DFT results

| crystal | space group | system | theory | surface energy [J/m²] |
|---|---|---|---|---|
| ThCu5Sn | Pnma | (011) surface | r²SCAN+rVV10 | 1.66 |